Calculated properties

[r2SCAN meta-GGA] scandium sesquioxide in R-3c: density = 3.92 g/cm³, signed distance to the hull of all other phases (positive above) = 37 meV/atom, E_coh per atom = 7.14 eV/atom [experiment: Sc2O3 (Ia-3): cohesive energy 7.07 eV per atom (heats of formation); Sc2O3 (cubic, Ia-3): density 3.86 g/cm³ (293 K)]
[r2SCAN+D4] Ge2SeS in P21/m: density = 4.71 g/cm³, signed distance to the hull of all other phases (positive above) = 23 meV/atom